Calculated properties

At the r2SCAN+rVV10 level, Pnnm CuSe2(010) on I-42m Cu2ZnGeSe4(103) shows a shortest distance across of 2.34 Å and an interface dipole of 0.224 eV.

According to r2SCAN+rVV10, IrO2(110) [P42/mnm] on GeSb2Te4(0001) [R-3m] has a shortest distance across of 2.04 Å and an interface dipole of 1.41 eV.

At the r2SCAN+rVV10 level, Pd(100) [Fm-3m] on CaS(100) [Fm-3m] shows a shortest distance across of 2.45 Å and an interface dipole of 1.76 eV.

At the r2SCAN+rVV10 level, YSi2(11-20) [P6/mmm] on InN(10-10) [P63mc] shows a shortest distance across of 1.76 Å and an interface dipole of -0.781 eV.

According to r2SCAN+rVV10, CuMnAs(100) [P4/nmm] on Ag3PS4(010) [Pmn21] has a shortest distance across of 2.31 Å and an interface dipole of -0.962 eV.

According to r2SCAN+rVV10, ThSe2(001) [Pnma] on Si(111) [Fd-3m] has a shortest distance across of 2.39 Å.

According to r2SCAN+rVV10, NbN(100) [Fm-3m] on 6H SiC(10-10) has a shortest distance across of 1.77 Å and an interface dipole of -1.68 eV.

According to r2SCAN+rVV10, MoO2(100) [P42/mnm] on BaTiO3(100) [Amm2] has a shortest distance across of 2.82 Å and an interface dipole of 2.95 eV.

At the r2SCAN+rVV10 level, Ti(0001) [P63/mmc] on SiS2(100) [Ibam], fit 3 shows a shortest distance across of 2.29 Å and an interface dipole of -0.419 eV.

At the r2SCAN+rVV10 level, Fm-3m LaSe(100) on P4/nmm Ba2OTe(001) shows a shortest distance across of 3.25 Å and an interface dipole of 0.179 eV.

According to r2SCAN+rVV10, Fm-3m Ag(110) on Pn-3m Ag2O(110) has a shortest distance across of 2.26 Å and an interface dipole of -0.825 eV.

According to r2SCAN+rVV10, Fm-3m ScSb(100) on P42/mnm SnO2(110) has a shortest distance across of 1.99 Å and an interface dipole of -1.48 eV.

At the r2SCAN+rVV10 level, TiGe2(111) [Fddd] on GdNbO4(110) [C2/c] shows a shortest distance across of 1.90 Å and an interface dipole of 1.80 eV.

According to r2SCAN+rVV10, Ag(100) [Fm-3m] on TaVO5(100) [Pnma] has a shortest distance across of 2.31 Å and an interface dipole of -1.66 eV.

At the r2SCAN+rVV10 level, ZrB2(0001) [P6/mmm] on GaSe(0001) [P63/mmc] shows a shortest distance across of 2.67 Å and an interface dipole of 0.0278 eV.

At the r2SCAN+rVV10 level, LaPt2(100) [Fd-3m] on CsF(100) [Fm-3m] shows a shortest distance across of 2.28 Å.

According to r2SCAN+rVV10, P6/mmm TaB2(10-11) on P63/mmc SrCuAs(0001) has a shortest distance across of 2.76 Å and an interface dipole of 2.20 eV.

At the r2SCAN+rVV10 level, Fm-3m Ag(110) on P-4m2 AlGaAs2(100) [zincblende (110)] shows a shortest distance across of 2.55 Å and an interface dipole of -0.442 eV.

At the r2SCAN+rVV10 level, P63/mmc MoS2(0001) on P-43m Cu3NbS4(110) shows a shortest distance across of 2.20 Å.

According to r2SCAN+rVV10, Fm-3m Rh2P(100) on P4/nmm Bi2OS2(001) has a shortest distance across of 2.33 Å and an interface dipole of 0.654 eV.

At the r2SCAN+rVV10 level, AgInSe2(101) [I-42d] on SiO2(10-10) [P3221] shows a shortest distance across of 2.05 Å.

According to r2SCAN+rVV10, ZrB12(110) [Fm-3m] on ZrO2(110) [Fm-3m] has a shortest distance across of 1.45 Å and an interface dipole of 1.02 eV.

According to r2SCAN+rVV10, P63/mmc Na3P(0001) on Fd-3m Si(111), fit 2 has a shortest distance across of 2.37 Å.

According to r2SCAN+rVV10, TaN(100) [Fm-3m] on Cu2ZnGeTe4(001) [I-4] has a shortest distance across of 2.06 Å and an interface dipole of -1.20 eV.